First-principles data

YAl3N4 [Pm-3m] by PET-OMat-S (machine-learned potential) (remark: doubtful: the cell and its end members may not have kept one structure) -> mixing enthalpy with respect to Fm3̄m YN and Fm3̄m AlN 441.1 meV atom⁻¹